Relaxed structures from a DFT study of these cases:
- a 2-atom Cu cluster on bare monoclinic WO3(001)
- a single Cu adatom on bare monoclinic WO3(001)
- a 3-atom Cu cluster on bare monoclinic WO3(001)
- a 4-atom Cu cluster on bare monoclinic WO3(001)
- a 5-atom Cu cluster on bare monoclinic WO3(001)
- a 6-atom Cu cluster on bare monoclinic WO3(001)

They can include metastable forms and reference structures, such as a clean host or a free molecule. Learned potentials proposed many of the starting structures, and made any amorphous part.

A slab (Cu5O96W32, net moment 0.1 μB), relaxed in r2SCAN+rVV10 with the first 64 atoms held:
133
Lattice="10.4162 0 0 -0.0416 10.4161 0 0 0 34.3" pbc="T T F"
O 4.424 1.112 2
O 9.318 1.441 2.007
O 9.612 6.32 2
O 4.089 6.649 2.007
W 4.149 1.048 3.661
W 9.276 1.123 3.662
O 8.126 4.812 3.746
O 2.88 4.854 3.699
W 4.048 6.331 3.662
W 9.336 6.256 3.661
O 2.897 10.02 3.746
O 8.067 10.062 3.699
O 2.665 2.281 3.782
O 5.56 5.126 3.781
O 7.852 7.489 3.782
O 0.332 10.335 3.781
O 7.857 2.3 4.171
O 0.109 2.528 4.24
O 5.28 2.56 4.194
O 0.368 5.108 4.168
O 2.628 7.508 4.171
O 5.297 7.736 4.24
O 0.051 7.768 4.194
O 5.555 10.316 4.168
W 1.564 3.659 4.407
W 6.673 3.763 4.408
W 6.751 8.867 4.407
W 1.444 8.971 4.408
O 9.296 0.739 5.964
O 3.805 1.02 5.976
O 4.067 5.947 5.964
O 8.992 6.228 5.976
O 1.916 3.687 6.095
O 6.723 4.072 6.104
O 7.103 8.895 6.095
O 1.494 9.28 6.104
W 4.214 0.994 7.665
W 9.344 1.102 7.664
O 0.459 2.131 7.727
O 5.624 2.179 7.666
O 8.207 2.538 7.728
O 0.05 4.708 7.725
W 9.402 6.202 7.665
W 4.115 6.31 7.664
O 5.646 7.339 7.727
O 0.395 7.387 7.666
O 2.978 7.746 7.728
O 5.237 9.916 7.725
O 3.039 2.491 8.233
O 5.211 4.751 8.222
O 2.626 5.152 8.223
O 8.226 7.699 8.233
O -0.018 9.959 8.222
O 7.813 10.36 8.223
W 1.601 3.622 8.293
W 6.707 3.694 8.293
O 7.883 5.107 8.284
W 6.788 8.83 8.293
W 1.478 8.902 8.293
O 2.654 10.315 8.284
O 4.554 1.029 9.857
O 9.432 1.367 9.868
O 9.741 6.237 9.857
O 4.203 6.575 9.868
O 6.747 3.28 10.015
O 1.206 3.598 10.006
O 1.506 8.469 9.993
O 6.418 8.794 10.015
W 4.166 0.997 11.542
W 9.471 0.964 11.55
O 2.716 2.14 11.592
O 3.049 4.73 11.574
W 4.222 6.184 11.551
W 9.387 6.223 11.55
O 3.066 9.876 11.604
O 8.235 9.936 11.593
O 0.486 10.277 11.645
O 8.309 4.689 11.671
O 5.71 5.069 11.667
O 7.91 7.328 11.677
O 7.952 2.094 12.109
O 5.311 2.481 12.125
W 6.829 3.546 12.104
W 1.575 3.628 12.145
O 0.465 5.104 12.109
O 2.727 7.296 12.11
O 0.071 7.692 12.096
O 5.643 10.302 12.125
O 0.136 2.432 12.179
O 5.328 7.643 12.185
W 1.601 8.759 12.165
W 6.763 8.838 12.165
O 3.721 0.9 13.618
O 9.425 0.513 13.718
O 4.156 5.753 13.717
O 9.132 6.16 13.825
O 1.925 3.625 13.884
O 6.913 3.906 13.909
O 7.136 8.819 13.917
O 1.595 9.035 13.912
O 5.694 2.098 15.206
W 4.22 0.966 15.262
W 9.523 0.883 15.39
W 4.181 6.088 15.395
W 9.384 6.125 15.517
O 5.347 9.936 15.524
O 0.547 2.03 15.562
O 5.636 7.268 15.642
O 8.38 2.368 15.651
O 3.055 7.572 15.651
O 0.169 4.682 15.763
O 3.218 2.427 15.916
W 6.821 3.559 15.862
O 0.42 7.272 15.936
O 5.363 4.712 16.002
W 6.776 8.697 16.027
O 2.796 10.281 15.983
W 1.645 3.545 16.059
O 2.793 5.048 16.119
O 8.254 7.561 16.085
W 1.619 8.713 16.14
O 0.121 9.916 16.075
O 8.032 4.962 16.198
O 7.989 10.297 16.192
Cu 7.061 1.082 17.301
O 6.48 2.862 17.575
O 1.492 3.315 17.811
O 6.415 8.774 17.768
O 1.898 8.76 17.864
Cu 3.204 0.031 17.986
Cu 4.891 1.897 18.17
Cu 5.383 10.084 18.554
Cu 2.64 2.154 18.68

A slab (Cu5O96W32, net moment 1.4 μB), relaxed in r2SCAN+rVV10 with the first 64 atoms held:
133
Lattice="10.4162 0 0 -0.0416 10.4161 0 0 0 34.3" pbc="T T F"
O 4.424 1.112 2
O 9.318 1.441 2.007
O 9.612 6.32 2
O 4.089 6.649 2.007
W 4.149 1.048 3.661
W 9.276 1.123 3.662
O 8.126 4.812 3.746
O 2.88 4.854 3.699
W 4.048 6.331 3.662
W 9.336 6.256 3.661
O 2.897 10.02 3.746
O 8.067 10.062 3.699
O 2.665 2.281 3.782
O 5.56 5.126 3.781
O 7.852 7.489 3.782
O 0.332 10.335 3.781
O 7.857 2.3 4.171
O 0.109 2.528 4.24
O 5.28 2.56 4.194
O 0.368 5.108 4.168
O 2.628 7.508 4.171
O 5.297 7.736 4.24
O 0.051 7.768 4.194
O 5.555 10.316 4.168
W 1.564 3.659 4.407
W 6.673 3.763 4.408
W 6.751 8.867 4.407
W 1.444 8.971 4.408
O 9.296 0.739 5.964
O 3.805 1.02 5.976
O 4.067 5.947 5.964
O 8.992 6.228 5.976
O 1.916 3.687 6.095
O 6.723 4.072 6.104
O 7.103 8.895 6.095
O 1.494 9.28 6.104
W 4.214 0.994 7.665
W 9.344 1.102 7.664
O 0.459 2.131 7.727
O 5.624 2.179 7.666
O 8.207 2.538 7.728
O 0.05 4.708 7.725
W 9.402 6.202 7.665
W 4.115 6.31 7.664
O 5.646 7.339 7.727
O 0.395 7.387 7.666
O 2.978 7.746 7.728
O 5.237 9.916 7.725
O 3.039 2.491 8.233
O 5.211 4.751 8.222
O 2.626 5.152 8.223
O 8.226 7.699 8.233
O -0.018 9.959 8.222
O 7.813 10.36 8.223
W 1.601 3.622 8.293
W 6.707 3.694 8.293
O 7.883 5.107 8.284
W 6.788 8.83 8.293
W 1.478 8.902 8.293
O 2.654 10.315 8.284
O 4.554 1.029 9.857
O 9.432 1.367 9.868
O 9.741 6.237 9.857
O 4.203 6.575 9.868
O 6.75 3.261 9.99
O 1.21 3.584 10.002
O 1.513 8.476 9.995
O 6.407 8.806 10.006
W 4.189 1.012 11.549
W 9.371 6.219 11.548
W 9.461 0.977 11.553
O 2.725 2.139 11.647
O 3.029 4.73 11.552
O 5.715 5.05 11.628
W 4.234 6.162 11.55
O 7.909 7.346 11.613
O 3.068 9.899 11.637
O 8.239 9.95 11.613
O 0.471 10.277 11.647
O 8.298 4.686 11.655
O 7.965 2.092 12.123
O 5.312 2.473 12.108
O 0.457 5.097 12.115
O 2.739 7.31 12.129
O 0.081 7.682 12.114
W 1.605 8.764 12.146
O 5.638 10.294 12.126
O 0.143 2.436 12.183
W 1.574 3.633 12.165
W 6.836 3.552 12.179
O 5.337 7.625 12.186
W 6.762 8.83 12.156
O 4.205 5.631 13.641
O 3.827 0.944 13.737
O 8.988 6.136 13.717
O 9.467 0.597 13.833
O 1.92 3.635 13.911
O 6.86 3.823 13.931
O 7.162 8.812 13.885
O 1.602 9.139 13.886
W 4.263 6.114 15.295
O 3.161 7.633 15.288
W 4.184 0.959 15.412
W 9.365 6.176 15.39
O 5.731 7.234 15.446
W 9.527 0.827 15.527
O 0.43 7.313 15.456
O 5.692 2.056 15.643
O 5.371 9.922 15.591
O 0.506 2.086 15.748
O 0.138 4.737 15.727
O 8.345 2.304 15.94
O 3.142 2.422 15.997
O 5.288 4.689 15.994
W 1.692 8.683 15.968
W 6.802 8.768 16.015
W 6.907 3.469 16.114
W 1.615 3.582 16.065
O 8.02 4.981 16.065
O 2.751 5.203 16.084
O 8.315 7.552 16.066
O 2.86 10.199 16.139
O 8.026 10.184 16.13
O 0.216 9.896 16.176
O 1.932 7.986 17.569
O 6.397 8.579 17.724
O 6.588 3.473 17.831
O 1.515 3.578 17.825
Cu 3.048 6.441 17.942
Cu 5.016 4.853 17.989
Cu 5.256 7.242 18.331
Cu 2.808 4.232 18.991
Cu 4.195 5.812 19.933

A slab (Cu5O96W32, net moment 1 μB), relaxed in r2SCAN+rVV10 with the first 64 atoms held:
133
Lattice="10.4162 0 0 -0.0416 10.4161 0 0 0 34.3" pbc="T T F"
O 4.424 1.112 2
O 9.318 1.441 2.007
O 9.612 6.32 2
O 4.089 6.649 2.007
W 4.149 1.048 3.661
W 9.276 1.123 3.662
O 8.126 4.812 3.746
O 2.88 4.854 3.699
W 4.048 6.331 3.662
W 9.336 6.256 3.661
O 2.897 10.02 3.746
O 8.067 10.062 3.699
O 2.665 2.281 3.782
O 5.56 5.126 3.781
O 7.852 7.489 3.782
O 0.332 10.335 3.781
O 7.857 2.3 4.171
O 0.109 2.528 4.24
O 5.28 2.56 4.194
O 0.368 5.108 4.168
O 2.628 7.508 4.171
O 5.297 7.736 4.24
O 0.051 7.768 4.194
O 5.555 10.316 4.168
W 1.564 3.659 4.407
W 6.673 3.763 4.408
W 6.751 8.867 4.407
W 1.444 8.971 4.408
O 9.296 0.739 5.964
O 3.805 1.02 5.976
O 4.067 5.947 5.964
O 8.992 6.228 5.976
O 1.916 3.687 6.095
O 6.723 4.072 6.104
O 7.103 8.895 6.095
O 1.494 9.28 6.104
W 4.214 0.994 7.665
W 9.344 1.102 7.664
O 0.459 2.131 7.727
O 5.624 2.179 7.666
O 8.207 2.538 7.728
O 0.05 4.708 7.725
W 9.402 6.202 7.665
W 4.115 6.31 7.664
O 5.646 7.339 7.727
O 0.395 7.387 7.666
O 2.978 7.746 7.728
O 5.237 9.916 7.725
O 3.039 2.491 8.233
O 5.211 4.751 8.222
O 2.626 5.152 8.223
O 8.226 7.699 8.233
O -0.018 9.959 8.222
O 7.813 10.36 8.223
W 1.601 3.622 8.293
W 6.707 3.694 8.293
O 7.883 5.107 8.284
W 6.788 8.83 8.293
W 1.478 8.902 8.293
O 2.654 10.315 8.284
O 4.554 1.029 9.857
O 9.432 1.367 9.868
O 9.741 6.237 9.857
O 4.203 6.575 9.868
O 6.728 3.271 9.991
O 1.23 3.587 10.007
O 1.51 8.488 9.998
O 6.401 8.803 10.002
W 9.372 6.206 11.549
W 4.205 1.004 11.552
W 9.45 0.982 11.554
O 3.048 4.733 11.605
O 8.287 4.678 11.617
W 4.226 6.189 11.555
O 7.912 7.349 11.62
O 8.234 9.942 11.588
O 2.731 2.122 11.671
O 5.704 5.07 11.672
O 3.076 9.904 11.668
O 0.473 10.274 11.67
O 7.954 2.102 12.104
O 5.304 2.48 12.122
O 0.456 5.089 12.123
O 2.727 7.309 12.099
O 0.081 7.68 12.136
O 5.653 10.31 12.109
O 0.139 2.437 12.164
W 1.584 3.619 12.167
W 6.824 3.566 12.185
O 5.327 7.648 12.165
W 1.596 8.771 12.164
W 6.772 8.832 12.159
O 9.4 0.589 13.721
O 4.211 5.802 13.739
O 8.922 6.08 13.658
O 3.918 0.918 13.843
O 1.936 3.572 13.903
O 6.848 3.847 13.937
O 7.099 8.828 13.898
O 1.682 9.094 13.915
W 9.416 6.171 15.302
O 0.483 7.28 15.275
W 9.458 0.887 15.407
W 4.263 6.092 15.425
W 4.159 0.896 15.535
O 0.159 4.719 15.564
O 5.725 7.259 15.649
O 0.458 2.066 15.672
O 8.302 2.384 15.667
O 3.122 7.56 15.74
O 5.354 9.892 15.794
O 5.639 2.058 15.919
O 8.417 7.649 15.934
O 2.817 5.022 16.038
W 1.598 8.688 16.015
O 0.125 9.906 15.965
O 3.065 2.33 16.096
W 6.829 3.479 16.136
W 1.627 3.556 16.055
O 5.374 4.716 16.075
O 8.048 5.105 16.101
W 6.836 8.759 16.077
O 7.981 10.283 16.092
O 2.792 10.143 16.235
O 1.202 8.145 17.655
O 1.311 3.59 17.791
O 6.711 8.59 17.829
O 7.086 3.519 17.856
Cu 8.409 5.237 18.012
Cu 10.223 7.056 18.296
Cu 0.211 4.726 18.737
Cu 7.869 7.503 18.809
Cu 9.129 5.994 20.072

A slab (Cu5O96W32), relaxed in PBEsol with the first 64 atoms held:
133
Lattice="10.4162 0 0 -0.0416 10.4161 0 0 0 34.3" pbc="T T F"
O 4.424 1.112 2
O 9.318 1.441 2.007
O 9.612 6.32 2
O 4.089 6.649 2.007
W 4.149 1.048 3.661
W 9.276 1.123 3.662
O 8.126 4.812 3.746
O 2.88 4.854 3.699
W 4.048 6.331 3.662
W 9.336 6.256 3.661
O 2.897 10.02 3.746
O 8.067 10.062 3.699
O 2.665 2.281 3.782
O 5.56 5.126 3.781
O 7.852 7.489 3.782
O 0.332 10.335 3.781
O 7.857 2.3 4.171
O 0.109 2.528 4.24
O 5.28 2.56 4.194
O 0.368 5.108 4.168
O 2.628 7.508 4.171
O 5.297 7.736 4.24
O 0.051 7.768 4.194
O 5.555 10.316 4.168
W 1.564 3.659 4.407
W 6.673 3.763 4.408
W 6.751 8.867 4.407
W 1.444 8.971 4.408
O 9.296 0.739 5.964
O 3.805 1.02 5.976
O 4.067 5.947 5.964
O 8.992 6.228 5.976
O 1.916 3.687 6.095
O 6.723 4.072 6.104
O 7.103 8.895 6.095
O 1.494 9.28 6.104
W 4.214 0.994 7.665
W 9.344 1.102 7.664
O 0.459 2.131 7.727
O 5.624 2.179 7.666
O 8.207 2.538 7.728
O 0.05 4.708 7.725
W 9.402 6.202 7.665
W 4.115 6.31 7.664
O 5.646 7.339 7.727
O 0.395 7.387 7.666
O 2.978 7.746 7.728
O 5.237 9.916 7.725
O 3.039 2.491 8.233
O 5.211 4.751 8.222
O 2.626 5.152 8.223
O 8.226 7.699 8.233
O -0.018 9.959 8.222
O 7.813 10.36 8.223
W 1.601 3.622 8.293
W 6.707 3.694 8.293
O 7.883 5.107 8.284
W 6.788 8.83 8.293
W 1.478 8.902 8.293
O 2.654 10.315 8.284
O 4.554 1.029 9.857
O 9.432 1.367 9.868
O 9.741 6.237 9.857
O 4.203 6.575 9.868
O 6.743 3.316 10.033
O 1.243 3.594 10.021
O 1.501 8.504 10.008
O 6.454 8.79 10.029
W 4.211 0.982 11.559
W 9.445 1.006 11.566
O 3.054 4.748 11.62
W 4.193 6.23 11.568
W 9.431 6.213 11.564
O 3.056 9.898 11.63
O 8.239 9.952 11.636
O 2.743 2.152 11.652
O 8.302 4.715 11.702
O 5.694 5.081 11.726
O 7.935 7.337 11.736
O 0.472 10.294 11.7
O 7.96 2.123 12.095
O 5.327 2.475 12.13
W 6.812 3.591 12.102
O 0.473 5.102 12.088
O 2.726 7.326 12.085
O 0.081 7.696 12.093
O 5.651 10.294 12.106
O 0.144 2.443 12.169
W 1.608 3.61 12.159
O 5.336 7.651 12.177
W 1.58 8.807 12.18
W 6.797 8.817 12.181
O 3.77 0.888 13.638
O 9.419 0.579 13.746
O 4.138 5.844 13.749
O 1.885 3.639 13.919
O 6.919 3.893 13.933
O 9.204 6.169 13.863
O 1.595 9.011 13.941
O 7.104 8.829 13.951
O 5.695 2.116 15.231
W 4.229 0.983 15.298
W 9.521 0.909 15.43
W 4.179 6.119 15.441
O 0.533 2.06 15.63
W 9.397 6.144 15.565
O 5.358 9.954 15.582
O 8.376 2.391 15.701
O 5.623 7.299 15.725
O 3.044 7.587 15.747
O 3.207 2.437 15.915
W 6.825 3.579 15.871
O 0.179 4.709 15.852
O 5.371 4.739 16.003
O 0.414 7.299 16.027
O 2.793 10.288 15.99
W 1.652 3.561 16.102
O 2.806 5.055 16.147
O 8.249 7.58 16.101
W 6.778 8.724 16.078
O 0.122 9.934 16.088
O 8.033 4.984 16.22
W 1.615 8.74 16.204
O 7.994 10.319 16.238
Cu 7.032 1.11 17.295
O 6.449 2.881 17.597
O 6.44 8.794 17.833
O 1.537 3.321 17.864
O 1.883 8.827 17.938
Cu 3.212 0.043 17.986
Cu 4.892 1.9 18.187
Cu 5.394 10.095 18.584
Cu 2.654 2.155 18.73

A slab (Cu5O96W32), relaxed in rev-vdW-DF2 with the first 64 atoms held:
133
Lattice="10.4162 0 0 -0.0416 10.4161 0 0 0 34.3" pbc="T T F"
O 4.424 1.112 2
O 9.318 1.441 2.007
O 9.612 6.32 2
O 4.089 6.649 2.007
W 4.149 1.048 3.661
W 9.276 1.123 3.662
O 8.126 4.812 3.746
O 2.88 4.854 3.699
W 4.048 6.331 3.662
W 9.336 6.256 3.661
O 2.897 10.02 3.746
O 8.067 10.062 3.699
O 2.665 2.281 3.782
O 5.56 5.126 3.781
O 7.852 7.489 3.782
O 0.332 10.335 3.781
O 7.857 2.3 4.171
O 0.109 2.528 4.24
O 5.28 2.56 4.194
O 0.368 5.108 4.168
O 2.628 7.508 4.171
O 5.297 7.736 4.24
O 0.051 7.768 4.194
O 5.555 10.316 4.168
W 1.564 3.659 4.407
W 6.673 3.763 4.408
W 6.751 8.867 4.407
W 1.444 8.971 4.408
O 9.296 0.739 5.964
O 3.805 1.02 5.976
O 4.067 5.947 5.964
O 8.992 6.228 5.976
O 1.916 3.687 6.095
O 6.723 4.072 6.104
O 7.103 8.895 6.095
O 1.494 9.28 6.104
W 4.214 0.994 7.665
W 9.344 1.102 7.664
O 0.459 2.131 7.727
O 5.624 2.179 7.666
O 8.207 2.538 7.728
O 0.05 4.708 7.725
W 9.402 6.202 7.665
W 4.115 6.31 7.664
O 5.646 7.339 7.727
O 0.395 7.387 7.666
O 2.978 7.746 7.728
O 5.237 9.916 7.725
O 3.039 2.491 8.233
O 5.211 4.751 8.222
O 2.626 5.152 8.223
O 8.226 7.699 8.233
O -0.018 9.959 8.222
O 7.813 10.36 8.223
W 1.601 3.622 8.293
W 6.707 3.694 8.293
O 7.883 5.107 8.284
W 6.788 8.83 8.293
W 1.478 8.902 8.293
O 2.654 10.315 8.284
O 4.554 1.029 9.857
O 9.432 1.367 9.868
O 9.741 6.237 9.857
O 4.203 6.575 9.868
O 6.744 3.285 10.032
O 1.21 3.592 10.022
O 1.502 8.475 10.009
O 6.423 8.788 10.031
W 4.193 0.981 11.56
W 9.456 0.975 11.567
O 2.697 2.102 11.63
O 3.083 4.695 11.59
W 4.205 6.195 11.567
W 9.413 6.21 11.567
O 3.099 9.844 11.631
O 8.267 9.901 11.61
O 8.343 4.659 11.696
O 5.736 5.099 11.704
O 7.889 7.289 11.717
O 0.515 10.31 11.682
O 7.926 2.064 12.129
O 5.287 2.501 12.15
W 6.824 3.563 12.127
O 0.503 5.129 12.122
O 2.695 7.264 12.12
O 0.042 7.72 12.115
O 5.679 10.322 12.139
O 0.107 2.455 12.21
W 1.592 3.606 12.172
O 5.3 7.665 12.218
W 1.593 8.777 12.195
W 6.781 8.815 12.196
O 3.726 0.874 13.659
O 9.429 0.491 13.758
O 4.149 5.749 13.756
O 1.931 3.614 13.925
O 6.92 3.902 13.949
O 9.15 6.152 13.865
O 7.139 8.815 13.964
O 1.606 9.025 13.956
O 5.725 2.066 15.248
W 4.227 0.954 15.313
W 9.532 0.865 15.439
W 4.188 6.075 15.446
O 0.581 1.994 15.618
W 9.399 6.114 15.568
O 5.341 9.905 15.601
O 8.409 2.377 15.684
O 5.668 7.234 15.702
O 3.089 7.587 15.719
O 0.162 4.645 15.815
W 6.836 3.539 15.91
O 3.25 2.432 15.98
O 5.354 4.677 16.05
O 0.456 7.24 16.001
W 1.654 3.527 16.125
O 8.287 7.57 16.142
W 6.784 8.687 16.096
O 0.116 9.882 16.143
O 2.793 10.291 16.075
O 2.783 5.055 16.182
W 1.635 8.705 16.231
O 8.029 4.968 16.261
O 7.987 10.307 16.271
Cu 7.121 1.07 17.46
O 6.496 2.849 17.649
O 1.494 3.303 17.892
O 6.429 8.744 17.854
O 1.9 8.73 17.971
Cu 3.206 0.019 18.111
Cu 4.907 1.881 18.289
Cu 5.403 10.037 18.701
Cu 2.632 2.167 18.827

A slab (Cu5O96W32, net moment 1.1 μB), relaxed in PBEsol with the first 64 atoms held:
133
Lattice="10.4162 0 0 -0.0416 10.4161 0 0 0 34.3" pbc="T T F"
O 4.424 1.112 2
O 9.318 1.441 2.007
O 9.612 6.32 2
O 4.089 6.649 2.007
W 4.149 1.048 3.661
W 9.276 1.123 3.662
O 8.126 4.812 3.746
O 2.88 4.854 3.699
W 4.048 6.331 3.662
W 9.336 6.256 3.661
O 2.897 10.02 3.746
O 8.067 10.062 3.699
O 2.665 2.281 3.782
O 5.56 5.126 3.781
O 7.852 7.489 3.782
O 0.332 10.335 3.781
O 7.857 2.3 4.171
O 0.109 2.528 4.24
O 5.28 2.56 4.194
O 0.368 5.108 4.168
O 2.628 7.508 4.171
O 5.297 7.736 4.24
O 0.051 7.768 4.194
O 5.555 10.316 4.168
W 1.564 3.659 4.407
W 6.673 3.763 4.408
W 6.751 8.867 4.407
W 1.444 8.971 4.408
O 9.296 0.739 5.964
O 3.805 1.02 5.976
O 4.067 5.947 5.964
O 8.992 6.228 5.976
O 1.916 3.687 6.095
O 6.723 4.072 6.104
O 7.103 8.895 6.095
O 1.494 9.28 6.104
W 4.214 0.994 7.665
W 9.344 1.102 7.664
O 0.459 2.131 7.727
O 5.624 2.179 7.666
O 8.207 2.538 7.728
O 0.05 4.708 7.725
W 9.402 6.202 7.665
W 4.115 6.31 7.664
O 5.646 7.339 7.727
O 0.395 7.387 7.666
O 2.978 7.746 7.728
O 5.237 9.916 7.725
O 3.039 2.491 8.233
O 5.211 4.751 8.222
O 2.626 5.152 8.223
O 8.226 7.699 8.233
O -0.018 9.959 8.222
O 7.813 10.36 8.223
W 1.601 3.622 8.293
W 6.707 3.694 8.293
O 7.883 5.107 8.284
W 6.788 8.83 8.293
W 1.478 8.902 8.293
O 2.654 10.315 8.284
O 4.554 1.029 9.857
O 9.432 1.367 9.868
O 9.741 6.237 9.857
O 4.203 6.575 9.868
O 6.749 3.295 10.005
O 1.245 3.58 10.017
O 1.51 8.508 10.011
O 6.44 8.802 10.021
W 4.225 1.006 11.563
W 9.443 1.017 11.568
O 3.034 4.746 11.588
W 4.215 6.201 11.567
W 9.407 6.21 11.562
O 2.748 2.152 11.704
O 8.291 4.709 11.687
O 5.706 5.064 11.675
O 7.935 7.36 11.665
O 3.058 9.925 11.664
O 8.244 9.969 11.658
O 0.458 10.29 11.697
O 7.973 2.123 12.11
O 5.327 2.474 12.103
O 0.466 5.095 12.092
O 2.747 7.338 12.116
O 0.097 7.681 12.113
O 5.646 10.293 12.102
O 0.152 2.446 12.175
W 1.603 3.623 12.179
W 6.82 3.592 12.194
O 5.347 7.634 12.18
W 1.59 8.803 12.154
W 6.791 8.819 12.166
O 4.2 5.681 13.662
O 9.054 6.13 13.734
O 3.897 0.944 13.752
O 9.462 0.674 13.872
O 1.881 3.658 13.947
O 7.129 8.828 13.918
O 1.597 9.125 13.917
O 6.848 3.804 13.964
W 4.251 6.149 15.326
O 3.152 7.656 15.316
W 4.2 0.97 15.441
W 9.382 6.186 15.421
O 0.427 7.342 15.512
O 5.719 7.266 15.484
W 9.518 0.863 15.575
O 5.684 2.084 15.725
O 5.383 9.949 15.661
O 0.489 2.123 15.826
O 0.147 4.766 15.813
O 8.328 2.315 16.019
O 3.13 2.434 15.987
O 5.289 4.723 16.027
W 1.685 8.719 15.992
W 6.811 8.775 16.045
W 1.628 3.598 16.104
O 8.025 4.993 16.067
O 2.754 5.225 16.121
O 8.311 7.557 16.078
W 6.898 3.497 16.158
O 0.221 9.932 16.208
O 2.86 10.222 16.153
O 8.039 10.188 16.156
O 1.959 8.015 17.597
O 6.423 8.579 17.77
O 6.583 3.544 17.888
O 1.57 3.584 17.878
Cu 5.037 4.897 18.003
Cu 3.058 6.495 17.975
Cu 5.269 7.279 18.365
Cu 2.846 4.288 18.997
Cu 4.228 5.855 19.963

A slab (Cu5O96W32, net moment 1.1 μB), relaxed in rev-vdW-DF2 with the first 64 atoms held:
133
Lattice="10.4162 0 0 -0.0416 10.4161 0 0 0 34.3" pbc="T T F"
O 4.424 1.112 2
O 9.318 1.441 2.007
O 9.612 6.32 2
O 4.089 6.649 2.007
W 4.149 1.048 3.661
W 9.276 1.123 3.662
O 8.126 4.812 3.746
O 2.88 4.854 3.699
W 4.048 6.331 3.662
W 9.336 6.256 3.661
O 2.897 10.02 3.746
O 8.067 10.062 3.699
O 2.665 2.281 3.782
O 5.56 5.126 3.781
O 7.852 7.489 3.782
O 0.332 10.335 3.781
O 7.857 2.3 4.171
O 0.109 2.528 4.24
O 5.28 2.56 4.194
O 0.368 5.108 4.168
O 2.628 7.508 4.171
O 5.297 7.736 4.24
O 0.051 7.768 4.194
O 5.555 10.316 4.168
W 1.564 3.659 4.407
W 6.673 3.763 4.408
W 6.751 8.867 4.407
W 1.444 8.971 4.408
O 9.296 0.739 5.964
O 3.805 1.02 5.976
O 4.067 5.947 5.964
O 8.992 6.228 5.976
O 1.916 3.687 6.095
O 6.723 4.072 6.104
O 7.103 8.895 6.095
O 1.494 9.28 6.104
W 4.214 0.994 7.665
W 9.344 1.102 7.664
O 0.459 2.131 7.727
O 5.624 2.179 7.666
O 8.207 2.538 7.728
O 0.05 4.708 7.725
W 9.402 6.202 7.665
W 4.115 6.31 7.664
O 5.646 7.339 7.727
O 0.395 7.387 7.666
O 2.978 7.746 7.728
O 5.237 9.916 7.725
O 3.039 2.491 8.233
O 5.211 4.751 8.222
O 2.626 5.152 8.223
O 8.226 7.699 8.233
O -0.018 9.959 8.222
O 7.813 10.36 8.223
W 1.601 3.622 8.293
W 6.707 3.694 8.293
O 7.883 5.107 8.284
W 6.788 8.83 8.293
W 1.478 8.902 8.293
O 2.654 10.315 8.284
O 4.554 1.029 9.857
O 9.432 1.367 9.868
O 9.741 6.237 9.857
O 4.203 6.575 9.868
O 6.752 3.265 10.004
O 1.218 3.586 10.018
O 1.516 8.485 10.014
O 6.414 8.803 10.022
W 4.216 1.008 11.568
W 9.453 0.989 11.569
O 3.075 4.7 11.592
O 5.756 5.086 11.643
W 4.236 6.174 11.566
W 9.397 6.208 11.568
O 8.276 9.916 11.638
O 2.702 2.1 11.673
O 8.339 4.655 11.692
O 7.892 7.311 11.655
O 3.105 9.872 11.683
O 0.503 10.308 11.693
O 7.937 2.064 12.149
O 5.286 2.507 12.124
O 0.499 5.125 12.134
O 0.062 7.709 12.133
O 5.681 10.325 12.14
O 0.108 2.465 12.196
W 1.59 3.613 12.191
W 6.834 3.571 12.217
O 2.719 7.279 12.157
O 5.311 7.655 12.212
W 1.608 8.776 12.181
W 6.782 8.818 12.193
O 4.292 5.634 13.693
O 3.865 0.954 13.783
O 9.012 6.134 13.762
O 9.478 0.605 13.876
O 1.908 3.585 13.947
O 7.156 8.808 13.939
O 1.612 9.113 13.95
O 6.845 3.839 13.978
W 4.259 6.114 15.356
W 9.384 6.162 15.448
O 3.193 7.636 15.375
W 4.208 0.958 15.473
O 0.478 7.272 15.546
W 9.526 0.837 15.582
O 5.761 7.217 15.574
O 5.719 2.064 15.732
O 5.37 9.905 15.686
O 0.538 2.051 15.841
O 0.114 4.691 15.776
O 8.376 2.342 15.979
O 2.74 5.156 16.017
W 1.69 8.696 16.04
O 3.165 2.424 16.082
W 1.637 3.576 16.14
O 7.999 5.022 16.147
O 8.365 7.582 16.129
W 6.819 8.753 16.107
W 6.914 3.479 16.232
O 5.268 4.701 16.189
O 0.197 9.868 16.241
O 2.849 10.216 16.185
O 8.016 10.217 16.192
O 1.969 8.056 17.684
O 6.476 8.609 17.848
O 1.524 3.626 17.915
O 6.674 3.431 17.962
Cu 5.006 4.994 18.107
Cu 3.139 6.757 18.381
Cu 5.458 7.313 18.712
Cu 2.747 4.415 19.088
Cu 4.319 5.757 20.203
